Calculated properties

NbRuB (Pmma) by DFT-r2SCAN -> spectrally averaged (700–1350 nm) volume-normalised absorption of a small nanosphere in water 2.85 μm² per μm³, spectrally averaged (400–700 nm) volume-normalised absorption of a small nanosphere in water 7.6 μm² per μm³